First-principles data

PBEsol+DMFT gives orthorhombic Co2Fe3MnPd2 [Amm2] (at 15 GPa) a maximum PM-phase persistent d-shell moment of 2.301 μB and a largest instantaneous d-shell magnetic moment of 2.901 μB.
r2SCAN predicts that hexagonal Fe2Pd7 [P-62m] has an enthalpy of formation of -0.12 eV/atom.
PET-OMAD-S (machine-learned potential) gives orthorhombic Hf3Rh5 [Pbam] an incompressibility of 198 GPa.
MS2 gives tetragonal Ru2Sn2Sr [I4/mmm] an enthalpy of formation of -0.24 eV/atom.
Stillinger-Weber (force field) predicts that orthorhombic CdHgSSe [Ima2] ((001) in-plane biaxial strain of +3%, no out-of-plane cell relaxation) has an E(ε) − E(0) of 18.58 meV per atom and a mean in-plane stress σ∥ (positive = tensile) of 3.557 GPa.
LDA gives monoclinic AlRh [C2/m] a computed VBM–CBM gap of 0.00 eV.
PBEsol gives tetragonal BaFLiSe [P4/nmm] a lowest zone-centre optic mode frequency (negative when imaginary) of 80.07 cm^-1, an average high-frequency dielectric constant of 4.295, a long-wavelength refractive index n∞ averaged over polarisation directions of 2.072 and a birefringence Δn (ne − no) of -0.118.
HSE06 gives tetragonal FrHgLiSe2 [I-4m2] a computed Eg^dir of 1.615 eV and a median ħω of optical transitions of 6.109 eV.
HSE06 predicts that tetragonal AlLa2LuO6 [I4/m] has a V/N of 12.6 Å^3/atom.
MACE-MPA-0 (machine-learned potential) predicts that tetragonal LaNaO6Sn2 [P4/mmm] has an enthalpy of formation of -2.23 eV/atom.
SOGGA predicts that orthorhombic Ag3Sr [Pmmn] has an enthalpy of formation of -0.12 eV/atom.
PBEsol predicts that hexagonal FePdS2 [P-6m2] has a DOS near EF (about ±0.2 eV) of 0.851 states/eV per atom, a mean Fermi velocity ⟨vF⟩ of 2.500 10⁵ m/s, a spin polarization ratio near the Fermi energy of -25.12 %, a highest spin magnetic moment among all atomic sites of 1.057 μB, a MCA energy (positive for easy-axis anisotropy) of -0.066 meV per atom and a magneto-crystalline anisotropy energy (MAE) per volume (positive values favour an easy axis) of -0.718 MJ/m³.